Computed values

Formula & Symmetry & Functional & Remark & net spin moment [μB/atom] \\
\hline
ZrWSi & Pnma & r2SCAN & - & 0.00 \\
LiTa$_{6}$C$_{6}$F$_{2}$ & P$\bar{4}$m2 & PBEsol & - & 0.00 \\
V$_{3}$B & Cmcm & r2SCAN & - & 0.00 \\
V$_{5}$Ni$_{4}$P$_{4}$ & I4/m & r2SCAN & - & 0.00 \\
DyScRu$_{4}$Si$_{2}$C$_{2}$ & Amm2 & r2SCAN & 4f moments left out & 0.00 \\
Er2OsIr & P4/mmm & r2SCAN & 4f moments left out & 0.00 \\
NH4Lu2Be2F11 & P63 & r2SCAN & - & 0.00 \\
Ta3MoNi2B4 & Pmm2 & r2SCAN & - & 0.00 \\
Lu$_{2}$Nb$_{4}$Ga$_{3}$C$_{3}$ & Cmcm & r2SCAN & - & 0.03 \\
Ba$_{7}$SrPb$_{4}$Ti$_{4}$O$_{24}$ & Pmm2 & r2SCAN & - & 0.00 \\
TiTa$_{2}$GeCN & P6$_{3}$mc & r2SCAN & - & 0.00 \\
ScZrTiOs3 & I4/mmm & r2SCAN & - & 0.00 \\
TiNi$_{3}$PtAl & I4/mmm & r2SCAN & - & 0.00 \\
Ti$_{3}$N & R$\bar{3}$m & r2SCAN & - & 0.00 \\
wurtzite AlN & P63mc & r2SCAN+rVV10 & - & 0.00 \\
LuTc$_{2}$GeC & Cmcm & r2SCAN & - & 0.00 \\